Computed values

Formula & Case & Theory & Remark & I_IR per cell (E ⊥ surface) [km/mol] \\
\hline
hydroxylated α-Al₂O₃(0001) surface with 15.3 bridging OH groups per nm² & band of the bend of CH bonded to two C (the 7th highest in wavenumber of 9 such; one mode per cell) at the reacting site after the step O-H* + SiPh(OMe)3 → O-SiPh(OMe)2* + MeOH, 1.4 nm² supercell & rev-vdW-DF2 & not checked against measurements; the product may have lower forms & 0.5 \\
amorphous SiO₂ surface model (OH coverage = 4.1 nm⁻²) & band of the antisymmetric deformation of CH3 bonded to O (2 modes per cell) at the reacting site after the step O-H* + SiMe3(OMe) → O-SiMe2(OMe)* + CH4, 1.5 nm² supercell & r2SCAN+rVV10 & not checked against measurements; one small patch, and a learned potential made the glass; the product may have lower forms & 4.5 \\